PBE+D3(BJ) predicts that a 2D form of Zn2AsBr (double layer, interlayer rotation 180°, Br at the As top site) has an a-axis lattice constant of 4.117 Å, an average nearest-neighbor distance ⟨dNN⟩ of 2.447 Å, a thickness between the outermost atoms of 10.88 Å and a center-to-center interlayer distance of 7.260 Å.
PBE gives HfZrCN (P3m1) (2 + 2 superlattice) a density of states within about 0.4 eV of the Fermi energy of 0.248 states/eV per atom.
PBEsol predicts that PbSnSi2CGe3 (Pm, #6) (2/2 superlattice) has an E_f of 0.3 eV per atom.
r²SCAN+D3(BJ) predicts that a 2D form of BiSbSeTe2 (double layer, interlayer rotation 180°, Te at the Sb top site) has an a-axis lattice constant of 4.236 Å, an average nearest-neighbor distance ⟨dNN⟩ of 3.010 Å, a thickness between the outermost atoms of 17.47 Å and a center-to-center interlayer distance of 10.32 Å.
PBE gives β-GaN a mh* (harmonic average over directions) of 0.305 m0. Measurements on GaN (wurtzite, P63mc) find a hole mass of 0.8 m_e (approximate).
PET-MAD-S 1.6 (machine-learned potential) predicts that VSiC2 (P63mc, #186) has a Voigt–Reuss–Hill shear modulus of 91.43 GPa, a Young's modulus (Voigt–Reuss–Hill average) of 240.7 GPa, an elastic constant C11 of 366.8 GPa, an elastic constant C12 of 108.4 GPa, an elastic constant C13 of 174.0 GPa and an elastic constant C33 of 317.7 GPa.
SCAN predicts that CoCuMn2Ge2 (P-6m2, #187) has a density of states within about 0.4 eV of the Fermi energy of 0.496 states/eV per atom, a near-EF spin polarization of -26.88 % and a max. atomic spin moment ms of 3.498 μ_B.
PBE predicts that ZrSnHf2O8 (Cmmm) (1 + 1 superlattice) has a mass density of 7.517 g/cm^3, an average nearest-neighbor distance ⟨dNN⟩ of 2.097 Å, an a-axis lattice constant of 6.869 Å, a length of lattice vector b of 6.899 Å, a length of lattice vector c of 6.479 Å and an avg. distance from Sn to its 6 NNs of 2.101 Å.
LDA gives W2S3Se (P3m1, #156) an average volume per atom of 18 Å3/atom.
PBE+D3 predicts that Zn2HgCdSe4 (P3m1, #156) (1/1 superlattice) (remark: doubtful: the gap is so narrow that the bands may be crossed or inverted) has a calculated Eg of 0.0 eV.
PBE predicts that PdNiCo2Si3Ge (Pm, #6) (2/2 superlattice) has an average volume per atom of 13 Å3/atom.
revTPSS gives a 2D form of C (bilayer, 0° twist, C atop C) (remark: doubtful: it includes the strain energy of another functional's geometry) a bilayer binding energy of -0.072 J/m^2.
WC predicts that Pb4GeCSn2 (P-4m2) (1 + 1 superlattice) has a density of states within about 0.4 eV of the Fermi energy of 0.379 states/eV per atom.
PBEsol predicts that NbTaSi2C4 (P3m1, #156) (2/2 superlattice) has a density of states within about 0.4 eV of the Fermi energy of 0.375 states/eV per atom.
PBE gives Pd2AsPBr2 (P21) an avg. distance from P to its 4 NNs of 2.356 Å.
rVV10 gives AuInB2C2 (P-3m1, #164) an E_f of 0.4 eV per atom.
PBE+D3(BJ) predicts that a sheet of SnSe2 (two layers, parallel, Se over a deeper Se) has a calculated lowest direct band-gap energy E_dir of 0.924 eV.
PET-OMAD-S (machine-learned potential) gives WMoTi2Se2S2 (P3m1, #156) (2/2 superlattice) an average volume per atom of 15 Å3/atom.
HSE06 predicts that a 2D form of GeBrI (bilayer, 0° twist, I atop Ge) (remark: doubtful) has an ionization energy of 6.9 eV.
PBE gives a 2D form of GaSe a calculated lowest direct band-gap energy E_dir of 2.149 eV.
PBE+D3(BJ) predicts that Sn4CuAu3 (P2/m, #10) has a density of states within about 0.4 eV of the Fermi energy of 0.349 states/eV per atom.
MACE-MPA-0 (machine-learned potential) gives HfTiPdZn (P4mm) (3 + 3 superlattice) an E_f of -0.4 eV per atom.
PBE predicts that HfNbO4 (P21) (remark: doubtful) has a density of states within about 0.4 eV of the Fermi energy of 0.412 states/eV per atom.
r²SCAN+D3(BJ) predicts that Ti2SSe2Te (Pm, #6) has an avg. distance from Ti to its 6 NNs of 2.590 Å.
r²SCAN+rVV10 predicts that a sheet of WS2 (two layers, turned 180°, S over a hollow) has a calculated Eg of 1.6 eV.
PBEsol gives AlMgAg4Sc2 (P4/nmm, #129) (2/2 superlattice) a density of states within about 0.4 eV of the Fermi energy of 0.510 states/eV per atom.
PBE gives NbTaC2 (P-6m2, #187) an average volume per atom of 13 Å3/atom.
PET-OMAD-S (machine-learned potential) gives Al2InPAs2 (Imm2, #44) an average volume per atom of 24 Å3/atom.
PBEsol predicts that Ta3Nb3As2P4 (Imm2) (1 + 1 superlattice) has a density of states within about 0.4 eV of the Fermi energy of 0.240 states/eV per atom.
PBEsol predicts that Zr2NiPtGe2 (P-4m2) (3 + 3 superlattice) has a mass density of 9.003 g/cm^3, an average nearest-neighbor distance ⟨dNN⟩ of 2.579 Å, an a-axis lattice constant of 4.215 Å, a length of lattice vector c of 18.11 Å, an avg. distance from Pt to its 8 NNs of 2.637 Å and an avg. distance from Ni to its 8 NNs of 2.549 Å.
PBEsol predicts that Pb2GeSi (P-4m2, #115) has a calculated Eg of 0.0 eV.
PBE+D3(BJ) predicts that MoWS3Se (P3m1) (2 + 2 superlattice) has a mh* (harmonic average over directions) of 0.772 m0.